Calculated properties

Al2ZnAgLa (I-4m2); DFT (PBEsol); in-plane ρλ product: 15.13 10⁻¹⁶ Ω m²; c-axis resistivity scaling figure of merit (ρ0λ): 11.52 10⁻¹⁶ Ω m²; Hill-averaged Poisson ratio: 0.294; longitudinal wave velocity of the polycrystalline aggregate: 4.726 km s⁻¹; isotropic aggregate VS: 2.555 km s⁻¹; Debye temperature derived from elastic moduli: 311.3 K
HgBaAsH (P4/nmm); optB88-vdW; volume per atom: 22.7 Å3/atom